Computed values

## V_O defect in the interface region of a-La2O3 on a-HfO2, a-HfO2 side, 2.2 Å from interface 2, site with 4 Hf nearest neighbors
r2SCAN meta-GGA results
remark: one site in one model; shallow levels aren't counted; the defect moves or rebonds away from this site; a lower structure may be missing
stable charge state q at E_F = E_V (amorphous La2O3): 2 e
stable charge state at the CBM of amorphous La2O3: -2 e